We ran ωB97X on an Au_Cu center in stannite-type Cu2CdGeTe4 (25% Au) and found that its computed energy separation between the highest filled and lowest empty states is 4.451 eV. When SrCuInSe3 (010) (No. 11) (8.1 Å film) is calculated with HSE06, the electron affinity χ is 3.47 eV. We ran PET-OMat-S (machine-learned potential) on LaIr4Ge6 (No. 121) and found that its formation enthalpy is -0.49 eV per atom. We ran r²SCAN+D3(BJ) on LaZnPO (101) (No. 129) (3.6 Å film) and found that its ionization potential (IP) is 4.04 eV. When a neutral Pt_Ca center in CaYPt2 (No. 123) (32-atom cell) is calculated with BEEF-vdW, the DOS within ~0.4 eV of E_F is 0.391 states/eV per atom. We ran HSE06 on an As_N center in NiCN2 (No. 63) (1 in 16) (remark: doubtful: it includes the strain energy of another functional's geometry) and found that its substitution energy is 3.83 eV. We ran optB88-vdW on CaLaRh4In2 (11-20) (No. 187) (9.1 Å film) and found that its work function is 3.74 eV. We ran HSE06 on the (110) surface of Ti2RuNi2Al5 (P4/mmm) (4.1 Å film) and found that its DOS within ~0.2 eV of E_F is 0.312 states/eV per atom, its spin polarisation near the Fermi level is -16.41 % and its largest on-site spin moment is 0.863 Bohr magnetons. When a neutral V_O center (site 1 of 2) in CdIn2SnO6 (No. 146) (30-atom cell) is calculated with PBEsol, the computed max. energy gap near E_F is 0.282 eV and the computed energy separation between the highest filled and lowest empty states is 0.282 eV. When BaLa2Se3 (P-3m1) is calculated with PBEsol, the elastic constant C33 is 91.39 GPa, the elastic constant C44 is 51.67 GPa, the ν (Hill average) is 0.281, the polycrystalline longitudinal elastic wave velocity v_l is 4.144 km/s, the shear sound speed (polycrystalline) is 2.288 km/s and the θ_D from the mean sound velocity is 245.9 K. When a (110) slab of HfAuAg (about 8 Å thick, with Hg for the outermost Ag) is calculated with v2-sregTM, the work function is 4.47 eV. When the (010) surface of AgBi2S3Cl (P21/m) (9.9 Å film) is calculated with HSE06@PBE, the ionization potential (IP) is 5.92 eV.